Computed values

Crystal, System, Theory, Remark, Isotope shift of the harmonic wavenumber (¹³C in place of ¹²C at the defect's C) [cm-1]
3C-silicon carbide, "carbon-vacancy pair (C_Si–V_Si), 3C polytype, charge -1, Cs symmetry, local vibrational mode: the 2nd highest of 3, in a phonon gap", DFT (r2SCAN), "its lab check passed, but had no case like this", -3.4